Formula	Space group	Case	Theory	Remark	Heat of formation [eV/atom]	lab value
TaHfTi2C2N2	C2/m	SL with (m, n) = (2, 2)	HSE06 hybrid DFT	doubtful: it includes the strain energy of another functional's geometry	-1.31	-
Ir2NbTiSiGe	P3m1	SL with (m, n) = (1, 1)	DFT (PBEsol)	doubtful: the cells may differ in a second way, such as a distortion that only some of them made, so their differences needn't come from the stated change	-0.77	-
Pb2Ba	P-3m1	-	DFT (PBEsol)	-	-0.51	-
dicobalt carbide	Pnnm	-	vdW-DF	doubtful: it includes the strain energy of another functional's geometry	0.15	formation enthalpy 4 kcal/mol, or 0.0578 eV/atom (orthorhombic, 298 K)
Al2AsP	P-3m1	SL with (m, n) = (2, 2)	DFT (PBEsol)	-	-0.33	-
HgCdAs4	F222	-	r2SCAN meta-GGA	-	-0.06	-
PdNiSi	P4/nmm	-	PET-OMat-S (machine-learned potential)	-	-0.66	-
HfMn2AsP	Pmmn	2 + 2 superlattice	PET-OMat-S (machine-learned potential)	-	-0.56	-